Formula  Case  Method  Remark  net spin magnetic moment ms at defect charge +1 [Bohr magnetons]  net spin magnetic moment ms at defect charge 0 [Bohr magnetons]
monoclinic ZrO2  O vacancy next to a H interstitial  HSE  the atom fills the vacancy  0  1